Computed values

crystal  case  method  remark  result
amorphous oxide with a metal composition of In:Ga:Zn = 1:4:1  metal atom (of those within 4 Å) whose 1s level changes most at interstitial H (charge +1)  LAK on r²SCAN geometries  such values missed their lab check; a learned potential made the glass; some sites include a lasting rearrangement of the glass  highest gallium-71 quadrupolar coupling magnitude C_Q across 24 sites where the atom is gallium 38.5 MHz; std. dev. (1σ) of abs(C_Q) for ⁷¹Ga over 24 sites where the atom is Ga 6.1 MHz; site-averaged size of the nuclear quadrupole coupling constant C_Q of ⁷¹Ga over 15 sites with 4 O neighbors 18.8 MHz; site-averaged size of the nuclear quadrupole coupling constant C_Q of ⁷¹Ga over 9 sites with 5 O neighbors 20.4 MHz
amorphous In-Ga-Zn oxide (In:Ga:Zn = 3:2:1)  nearest metal to an H on metal at an O vacancy holding two H (charge 0)  HSE06 on r²SCAN geometries  such values missed their lab check; a learned potential made the glass; some sites include a lasting rearrangement of the glass  ⁷¹Ga nuclear quadrupole coupling constant C_Q (mean absolute value, 9 sites with Ga in that position) 16.9 MHz; smallest absolute ⁷¹Ga NQCC (C_Q) across 9 sites where that atom is Ga 4.8 MHz; highest gallium-71 quadrupolar coupling magnitude C_Q across 9 sites where the atom is gallium 38.8 MHz; std. dev. (1σ) of abs(C_Q) for ⁷¹Ga over 9 sites where the atom is Ga 10.8 MHz
amorphous In-Ga-O with In:Ga = 1:1  metal atom (of those within 4 Å) whose 1s level changes most at interstitial H (charge +1)  HSE06 on r²SCAN geometries  such values missed their lab check; a learned potential made the glass; some sites include a lasting rearrangement of the glass  ⁷¹Ga nuclear quadrupole coupling constant C_Q (mean absolute value, 13 sites with Ga in that position) 17.9 MHz; smallest absolute ⁷¹Ga NQCC (C_Q) across 13 sites where that atom is Ga 7.3 MHz; highest gallium-71 quadrupolar coupling magnitude C_Q across 13 sites where the atom is gallium 30.9 MHz; std. dev. (1σ) of abs(C_Q) for ⁷¹Ga over 13 sites where the atom is Ga 6.5 MHz; site-averaged size of the nuclear quadrupole coupling constant C_Q of ⁷¹Ga over 8 sites with 4 O neighbors 17.8 MHz; site-averaged size of the nuclear quadrupole coupling constant C_Q of ⁷¹Ga over 5 sites with 5 O neighbors 18.0 MHz
amorphous In-Ga-O with In:Ga = 1:2  metal with a share of the trapped electrons at interstitial H (charge -1; with two electrons trapped on metals)  LAK on r²SCAN geometries  such values missed their lab check; a learned potential made the glass; some sites aren't minima in HSE06; most sites include a lasting rearrangement of the glass; most sites are probably less stable than at charge +1  ⁷¹Ga nuclear quadrupole coupling constant C_Q (mean absolute value, 19 sites with Ga in that position) 23.9 MHz; smallest absolute ⁷¹Ga NQCC (C_Q) across 19 sites where that atom is Ga 13.6 MHz; highest gallium-71 quadrupolar coupling magnitude C_Q across 19 sites where the atom is gallium 39.0 MHz; std. dev. (1σ) of abs(C_Q) for ⁷¹Ga over 19 sites where the atom is Ga 8.3 MHz
amorphous oxide with a metal composition of In:Ga:Zn = 3:1:1  metal with a share of the trapped electrons at an O vacancy (charge 0)  LAK on r²SCAN geometries  such values missed their lab check; a learned potential made the glass; some sites may ionize in a larger cell; some sites include a lasting rearrangement of the glass  ⁷¹Ga nuclear quadrupole coupling constant C_Q (mean absolute value, 11 sites with Ga in that position) 17.1 MHz; smallest absolute ⁷¹Ga NQCC (C_Q) across 11 sites where that atom is Ga 9.3 MHz; highest gallium-71 quadrupolar coupling magnitude C_Q across 11 sites where the atom is gallium 27.6 MHz; std. dev. (1σ) of abs(C_Q) for ⁷¹Ga over 11 sites where the atom is Ga 5.4 MHz; site-averaged size of the nuclear quadrupole coupling constant C_Q of ⁷¹Ga over 7 sites with 3 O neighbors 14.9 MHz; site-averaged size of the nuclear quadrupole coupling constant C_Q of ⁷¹Ga over 4 sites with 4 O neighbors 20.8 MHz